With sX-LDA, we obtain for ordered In0.4Al0.6Sb(0 1 0) surface in Imm2 (11.1 Å thick layer) an ionization potential of 5.1 eV. Calculations on a sheet of CoSeBr in C2/m (4 layers) with DFT-HSE06 yield an ionization potential of 6.3 eV. With MGGAC, we obtain for the (11-20) surface of Ca2AuO2Br in R-3m (3.8 Å film) an ionization potential of 4.7 eV. With DFT-PBEsol, we obtain for yttrium(III) selenide(10-11) surface in R-3c (8.8 Å thick layer) an ionization potential of 6.4 eV.